With r2SCAN molecular dynamics, we obtain for one impact of a neutral 35 eV Ar atom on pristine Si$_{0.5}$Ge$_{0.5}$(100) in the p(2×2) asymmetric-dimer configuration (incident along the normal, aimed at a point 0.1 Å from the highest Si atom, on a line that passes 0.10 Å from Si 0.9 Å below the top and 1.97 Å from Ge 3.1 Å below the top, slab at 0 K, depths below the host's highest atom, negative above it) (remark: one trajectory, not a mean) a distance of the incident particle from the nearest target atom 38.6 fs into the simulation of 2.45 angstrom, a distance of the incident particle from the nearest target atom 62.6 fs into the simulation of 2.46 angstrom, a distance of the incident particle from the nearest target atom 111.4 fs into the simulation of 3.11 angstrom, a distance of the incident particle from the nearest target atom 156.4 fs into the simulation of 2.84 angstrom, a distance of the incident particle from the nearest target atom 204.4 fs into the simulation of 3.18 angstrom and a distance of the incident particle from the nearest target atom 246.4 fs into the simulation of 4.07 angstrom.
Calculations on the etch step *Ta + *Cl → TaCl(g) (the Ta is an adatom, and takes Cl from the terrace) on (110) surface of tantalum carrying 0.8 Cl per nm² on the terrace (1.23 nm² cell) with transition-state theory on RPBE//r2SCAN+rVV10 (remark: not checked against measurements; a higher saddle may lie on the way; the products lie above the transition state) yield a log10 of the rate constant for crossing the barrier (in s⁻¹) at 25 °C of 2.9, a log10 of the rate constant for crossing the barrier (in s⁻¹) at 250 °C of 7.2 and a log10 of the rate constant for crossing the barrier (in s⁻¹) at 600 °C of 9.5.
Calculations on indium replacing gallium adjacent to manganese replacing gallium in wurtzite gallium mononitride (charge -1, spin 5/2, about Cs symmetry, nucleus: Ga with 4 N at 1.91 to 1.96 Å, 3.23 Å from the atom with the most spin, mean of 2 alike) with DD-PBE0 on HSE06 geometries (remark: the isotropic part lacks core polarization) yield a Fermi contact term for ⁶⁹Ga of 9.56 MHz and a Ga-69 dipolar hyperfine constant A$_{dip}$ (A∥ = A$_{iso}$ + 2A_dip) of 0.63 MHz.
With r²SCAN, we obtain for an O atom (bonded to 1 In and 2 Ga; to 2 In and 2 Ga without the defect; 2.61 Å from the defect) at an O vacancy (charge 0; the missing O was bonded to 3 Ga; nearest metals Ga at 2.2 Å, Ga at 2.3 Å, Ga at 2.3 Å, Zn at 2.8 Å and Ga at 3.1 Å) in amorphous In-Ga-Zn oxide (In:Ga:Zn = 1:4:1) (remark: not checked against measurements; a learned potential made the glass; includes a lasting rearrangement of the glass; with the core hole its sign may differ) an O 1s BE shift (initial state only) vs. mean O BE of the defect-free film of 0.50 eV and a defect-induced initial-state shift in the O 1s binding energy of the same atom of 0.05 eV.
Calculations on a surface Ti atom (bonded to 4 O, and to O of the adsorbate; 1.4 Å below the adsorbate-free surface's top heavy atom) beside adsorbed atomic O on hydroxylated anatase TiO2(001), with 4.7 terminal OH per nm² (coverage 0.78 per nm²) with r2SCAN ΔSCF on r2SCAN+rVV10 geometries (remark: the real surface's full reconstruction is left out; its calibration, in a metal, may not carry over; a bond of the surface opens; less sure for a transition metal in a compound) yield a Ti 2p3/2 core ionization energy (relative to the vacuum level of the surface with no adsorbate, calibrated using one experimental peak) of 463.11 eV.
Calculations on a 6-atom Pd cluster on monolayer 1T-HfS2 with r2SCAN+rVV10 (remark: this method missed its lab check; reactions weren't searched for, so a lower one may exist) yield a ΔE (surface-bond-breaking vs lowest-energy intact configuration) of -0.02 eV.
Calculations on cadmium replacing arsenic in monoclinic arsenic(III) selenide in P2$_{1}$/c, No. 14 (on the 4e site with 3 Se neighbours at a mean 2.42 Å, with the pure elements as reservoirs) with r2SCAN+rVV10 with HSE06 band edges (remark: not checked against measurements) yield a defect formation enthalpy with the Fermi energy at midgap of -0.17 eV and a thermodynamically stable charge state at E$_{F}$ = E$_{VBM}$ + E$_{g}$/2 of -1 e.
With r2SCAN+rVV10//rev-vdW-DF2, we obtain for the reaction chd* → cyclo[CH2CHCHCHCHCH]* + H* on Ru(0001) precovered with 7.9 CO per nm² (1.02 nm² cell, chd: 1,3-cyclohexadiene) (remark: the same calculation in rev-vdW-DF2 missed its lab check on clean surfaces' barriers) a forward activation barrier from the adsorbed reactant of 0.04 eV and a transition-state destabilization relative to the clean surface, both energies referenced to the gas (positive = less stable) of 0.80 eV.
With GGA-PBEsol, we obtain for the band of the twist of NH2 bonded to two Rh (2 modes per cell) at the reacting site after the step N2H4 → NH2* + NH2* (N2H4 dissociates at its N-N bond) on bare Rh(111) (1.0 nm² cell) (remark: such values missed their lab check in r2SCAN+rVV10; the product may have lower forms) an intensity-weighted ⟨ν̃_harm⟩ of 643 cm⁻¹.
Calculations on copper replacing silicon in 4H-carborundum in P6$_{3}$mc, No. 186 (4H polytype, charge -3, on the Si site with 4 C at 1.89 to 1.90 Å, atom: C with 3 Si at 1.80 Å and 1 Cu at 2.04 Å, 2.0 Å from the defect) with r2SCAN ΔSCF (remark: such values missed their lab check) yield a C 1s BE shift referenced to the same crystallographic site in the pristine host of -2.41 eV, a C 1s XPS chemical shift vs. the mean of all carbon sites in the defect-free crystal of -2.38 eV, an initial-state term of ΔE$_{B}$(C 1s) (defective minus perfect crystal, same site) of -2.31 eV and a final-state term of the C 1s CLS (referenced to the equivalent site in the defect-free bulk) of -0.10 eV.
Calculations on a freestanding ZrO$_{2}$ membrane with (011) faces and 3 cation layers, derived from the antipolar orthorhombic Pbca polymorph (indexed on a 10.1 × 5.3 × 5.1 Å cell, bare) with HSE06 on r2SCAN+rVV10 geometries (remark: not checked against measurements; the film left that phase as it relaxed, and what it became depends on the search) yield a slab energy in excess of the bulk crystal divided by the total area of both surfaces of 1.167 J/m^2 and an excess energy over the monoclinic bulk crystal (space group P21/c) of 949.5 meV per cation.
With r2SCAN ΔSCF on r2SCAN+rVV10 geometries, we obtain for a C atom (in C2H6ClSi; bonded to 3 H and Si; C-Si 1.83 Å) of reacted SiMe2Cl2 (split into C2H6ClSi (on O) and Cl (on Al)) on clean α-Al$_{2}$O$_{3}$(0001) surface (coverage 0.73 per nm²) (remark: its lab check passed, but had no case like this; other products may be lower) a C 1s core ionization energy (relative to the vacuum level of the surface with no adsorbate, calibrated using one experimental peak) of 288.58 eV.